Q: What does r2SCAN meta-GGA give for cubic FrCaH<sub>3</sub> (Pm-3m)?
A: The ΔH<sub>f</sub> is -0.47 eV/atom.